Simulation summary

Within r²SCAN, an atomically thin sheet of SnAt2 (No. 186) (3 layers) is found to have an EA of 3.8 eV. Au4Cu3 (No. 139) was studied in WC, where its theoretical E_g equals 0.0 eV. Within r²SCAN, Pt substituting for Mg in MgO (Fm-3m) (1 in 27) is found to have a total spin magnetic moment of the cell of 2 Bohr magnetons and a largest local spin magnetic moment μ_spin of 1.282 Bohr magnetons. Within r²SCAN, Sc4PtNi2Au (No. 166) is found to have a near-Fermi-level density of states (DOS, window half-width ≈ 0.2 eV) of 0.614 states/eV per atom. A (110) slab of Zr2TaRh (No. 123) (4.6 Å film) was studied in HSE06, where its near-Fermi-level density of states (DOS, window half-width ≈ 0.2 eV) equals 0.820 states/eV per atom. The In_Ti defect (site 1 of 6) in Magnéli phase Ti5O9 (1 in 10) was studied in BEEF-vdW, where its near-Fermi-level density of states (DOS, window half-width ≈ 0.4 eV) equals 0.429 states/eV per atom, its DOS spin polarization near E_F equals 47.92 %, its total spin magnetic moment of the cell equals 2.992 Bohr magnetons and its largest local spin magnetic moment μ_spin equals 0.517 Bohr magnetons. The Vac_Sn⁰ defect in IrSn4 (No. 12) (30-atom cell) was studied in r²SCAN, where its near-Fermi-level density of states (DOS, window half-width ≈ 0.4 eV) equals 0.389 states/eV per atom. The Vac_Ba⁰ defect in BaZn2Al (No. 160) (32-atom cell) was studied in r²SCAN, where its near-Fermi-level density of states (DOS, window half-width ≈ 0.4 eV) equals 0.530 states/eV per atom. The H_i⁰ defect in CuFe2S3 (No. 62) (24-atom cell) was studied in r²SCAN (remark: doubtful: the cells may be in different spin or electronic states, so their differences needn't come from the stated change), where its near-Fermi-level density of states (DOS, window half-width ≈ 0.4 eV) equals 0.519 states/eV per atom. A sheet of GeP (R-3m) (4 layers) was studied in MS1, where its E_vac − E_VBM equals 5.0 eV. Within MS1, InAl3Ga2Te3Se3 (Cm) (remark: doubtful: it includes the strain energy of another functional's geometry) is found to have an InGa5Te3Se3–InAl5Te3Se3 mixing energy (Cm endmembers as reference) of -1.482 meV/atom. Within r²SCAN, Li2MoOF5 (No. 8) is found to have a largest local spin magnetic moment μ_spin of 0.537 Bohr magnetons.